Simulation summary

According to DFT (r2SCAN), Ta2GaN [P63/mmc] has a formation energy per atom of -0.7 eV/atom. At the r2SCAN+U level, NiUO4 [Imma] shows a volume per atom of 12 A^3/atom. At the hybrid DFT (HSE06) level, CaTm2Ge4O12 [Cmme, no. 67] (remark: 4f levels left out) shows a calculated direct gap E_g^dir of 5.20 eV and a calculated E_g (with SOC) of 5.20 eV. According to DFT (r2SCAN), Ni2AlO4 [Fd-3m, no. 227] has an elongation of the equilibrium crystal shape of 1, a flatness of the minimum-surface-energy crystal shape of 1, an area-weighted mean surface energy from the Wulff construction of 1.323 J/m^2 and an E_form (5 nm NP) of -1.753 eV/atom. At the DFT (PBEsol) level, LiCu2Sn [P63/mmc] shows an incompressibility of 88 GPa. At the RPBE level, the (110) surface of Mg2FeIr5B2 [P4/mbm] shows a hydrogen adsorption energy calculated with the RPBE functional of -0.76 eV, a sulfur adsorption energy calculated with the RPBE functional of -1.747 eV and a ΔE_H* − ΔE_S* (RPBE) of 0.99 eV. According to r2SCAN+U, ScCrTeO6 [P-31c, no. 163] has a total magnetic moment per atom of 0.0 μ_B/atom. At the HSE06+D3 level, MgGa2Se2S2 [R-3m, no. 166] shows a calculated band gap of 2.5 eV.